DFT results

Q: What does AM05 give for hexagonal Pd2Cd (space group P6_3/mmc)?
A: The E_form is -0.25 eV per atom.

Task: estimate the r2SCAN result for Hg4AgCuAl2 (space group R-3m) (remark: doubtful: it includes the strain energy of another functional's geometry).
Answer: E_form 0.24 eV per atom

Q: What does LDA give for trigonal W2Ru7Pt (space group P3m1) (remark: doubtful: it includes the strain energy of another functional's geometry)?
A: The E_form is 0.02 eV per atom.

Task: estimate the r2SCAN result for calcium-ferrite-type CaGa2O4.
Answer: E_form -2.48 eV per atom

Task: estimate the PBEsol result for hexagonal Ni8PdAu3 (space group P-6m2).
Answer: E_form 0.21 eV per atom

Task: estimate the HSE06 result for orthorhombic PbNb6O16 (space group Amm2) (remark: doubtful: it includes the strain energy of another functional's geometry).
Answer: E_form -2.61 eV per atom

Q: What does PBEsol give for tetragonal EuAgTeF (space group P4/nmm)?
A: The E_form is -1.89 eV per atom.

Task: estimate the LDA result for tetragonal Y6In2CN (space group P4/mmm) (remark: doubtful: it includes the strain energy of another functional's geometry).
Answer: E_form -0.91 eV per atom

Task: estimate the mBEEF result for rhombohedral PdPt2Si4 (space group R-3m) (remark: doubtful: it includes the strain energy of another functional's geometry).
Answer: E_form -0.49 eV per atom

Task: estimate the r2SCAN result for orthorhombic TaV3Ni4 (space group Pmm2).
Answer: E_form -0.17 eV per atom

Q: What does HSE06 give for trigonal CdZn2S3 (space group P3m1)?
A: The E_form is -0.85 eV per atom.

Task: estimate the PBEsol result for tetragonal TaTiCu (space group P4/nmm).
Answer: E_form 0.00 eV per atom

Q: What does PBEsol give for orthorhombic MoWO5 (space group Amm2)?
A: The E_form is -2.09 eV per atom.

Q: What does PBEsol give for TiIrNi2Ge2 (space group P4mm)?
A: The E_form is -0.41 eV per atom.

Q: What does r²SCAN+SOC give for Cd4IrAuIn2 (space group P-6m2)?
A: The E_form is -0.15 eV per atom.

Task: estimate the HSE06 result for monoclinic BePbHgSe3 (space group Cm).
Answer: E_form -0.47 eV per atom